Simulation summary

ordered HfRhGa0.5Al0.5 in P-6m2 / MACE-MPA-0 (machine-learned potential) / volume 16.8 Å³ per atom
La2Ni3Pd4 in Fmmm / r²SCAN / density of states within about 0.2 eV of the Fermi level 0.717 states/eV per atom
Sr5Ag in P4/mmm / GGA-PBEsol / formation energy -0.07 eV per atom
ordered SrYO2I0.5Br0.5 in P4mm / HSE / formation energy -2.98 eV per atom
RuRh3Co2 in P3m1 / GGA-PBEsol / net magnetic moment 0.53 μB per atom
CsSe3 in P-1, +0.8% uniaxial deformation along [001] / GGA-PBEsol / mean electron effective mass 0.87 electron masses
NbIr in P4/mmm, +2% uniaxial strain along [001], other dimensions held / SCAN / density of states within about 0.2 eV of the Fermi level 0.804 states/eV per atom / mean Fermi velocity 6.307 10⁵ m/s
B2 RuGa in Pm-3m, (001) biaxial strain, ε = -1.5% / optB88-vdW / density of states within about 0.2 eV of the Fermi level 0.929 states/eV per atom / mean Fermi velocity 4.689 10⁵ m/s / energy relative to the unstrained cell 5.209 meV/atom / mean in-plane stress, positive in tension -4.236 GPa
CrPtPd6 in P4/mmm / PET-OMat-S (machine-learned potential) / shear modulus (Hill average) 60.40 GPa / Young's modulus (Hill average) 151.7 GPa / elastic constant C11 187.1 GPa / elastic constant C12 35.90 GPa / elastic constant C13 79.94 GPa / elastic constant C33 170.4 GPa
C10H8P3O6V in C2 / r2SCAN+D3(BJ)-ATM / volume 11.8 Å³ per atom
Mo2SSe3 in Cm / vdW-DF-C09 / calculated band gap 0.00 eV
ordered MnSi0.5Ge0.5 in P21 / HSEsol / largest spin moment on one atom 2.750 μB
Ag3VS3Te in R3m / rSCAN / calculated band gap 0.71 eV
CoAu3In3Sn in Pmm2, spins ferromagnetic / GGA-PBEsol / lattice constant a 3.507 Å / lattice constant b 4.279 Å / lattice constant c 10.33 Å / density 11.92 g/cm³ / mean distance to the nearest neighbour 2.733 Å
CePt2Zn3 in P6/mmm / GGA-PBEsol (remark: doubtful) / net magnetic moment 0.10 μB per atom
Sr3Ta2O3S4 in P63 / SevenNet-0 (machine-learned potential) / bulk modulus 48 GPa
Ca4HgSn2 in R-3m / HSE (remark: doubtful: so small a gap may close between the k-points) / calculated band gap 0.03 eV
YAgS2 in C2/m / r²SCAN / mean electron effective mass 0.81 electron masses
ordered PbS0.25Se0.5Te0.25 in C2/m, (001) biaxial strain, ε = +1.5% / r²SCAN (remark: doubtful) / mean electron effective mass 0.16 electron masses
ordered HfSn0.5Ge0.5O4 in Imm2 / GGA-PBEsol / volume 11.6 Å³ per atom
Bi4As2O3 in P-3m1 / SevenNet-l3i5+D3(BJ) (machine-learned potential) / volume 20.3 Å³ per atom
Li2PbSn in F-43m / r²SCAN / density of states within about 0.2 eV of the Fermi level 0.327 states/eV per atom / mean Fermi velocity 6.328 10⁵ m/s
Pb2LaTaO6 in C2/m / vdW-DF2 / calculated smallest direct gap 2.144 eV
ordered Ba0.5Sr0.5Cl2 in P4/mmm / GAM (remark: without LO-TO splitting) / highest zone-center phonon frequency 194 cm⁻¹
RbReO3Cl in P21/m / r²SCAN (remark: doubtful: the result may have an error that comes from the set-up or the analysis) / largest spin moment on one atom 0.313 μB
hexagonal-diamond germanium in P63/mmc, (11-20) biaxial strain, ε = +3% / DFT-LDA / calculated band gap 0.00 eV
MoSn2SSe5 in P3m1 / rev-vdW-DF2 / formation energy -0.32 eV per atom
RbFeO6I in P312, at a pressure of 5 GPa / r²SCAN / largest spin moment on one atom 1.790 μB
Cd5OS4 in I-4m2 / GGA-PBEsol (remark: doubtful) / mean electronic relative permittivity 7.884 / long-wavelength refractive index (mean over directions) 2.808
Y4PdAu2Zn in R-3m, +1% uniaxial deformation along [11-20] / HISS / density of states within about 0.2 eV of the Fermi level 0.418 states/eV per atom
Na2SnSeTe in P21/m / r²SCAN / formation energy -0.85 eV per atom
CoPt2 in I4/mmm, +2% biaxial strain in the (001) plane, other dimensions held / MACE-MPA-0 (machine-learned potential) / energy relative to the unstrained cell 18.78 meV/atom / mean in-plane stress, positive in tension 9.907 GPa